Calculated properties

Calculations on monoclinic Ba₂SrPbSe₄ (P2/m) ((001)-plane biaxial strain: +2.25%, cell clamped out of plane) with evGW0@r2SCAN yield a calculated band gap of 3.15 eV.
With DD-RSH-CAM, we obtain for trigonal LaZrBiO₆ (P312) (constrained to the LaZrSbO₆ lattice) a calculated band gap of 4.93 eV.